When an F atom (in CF; bonded to C) of reacted CF2 (split into CF (on O and Zr) and F (on Zr)) on pristine monoclinic ZrO₂(1̄11) (coverage 0.75 per nm²) is calculated with HSE06 ΔSCF on r²SCAN+rVV10 geometries (remark: its lab check passed, but had no case like this; other products may be lower), the F 1s binding energy (referenced to the vacuum level of the adsorbate-free surface, calibrated to one measured line) is 692.02 eV.